Computed values

GeSnBr2I2 (space group R3m), -1.2% uniaxial strain along [1-100]
functional: PBE
electron effective mass: 0.36 m_e